Calculated properties

compound  space group  system  method  isotropic hyperfine parameter A_iso of ¹⁴N [MHz]  dipolar hyperfine coupling T of ¹⁴N (A∥ = A_iso + 2T) [MHz]  ¹⁴N nuclear quadrupole coupling constant [MHz]  integrated spin magnetization in the atom's Voronoi volume [electrons]
wurtzite gallium nitride  P6_3mc  Cd incorporated on the Ga sublattice next to Zn incorporated on the Ga sublattice (Cd_Ga–Zn_Ga), charge -1, spin 1/2, about C1 symmetry, nucleus: N with 2 Ga at 1.91 to 1.92 Å, 1 Zn at 2.01 Å and 1 Cd at 2.22 Å, with the most spin  DD-PBE0 on HSE06 geometries  18.8  26.6  3.91  0.553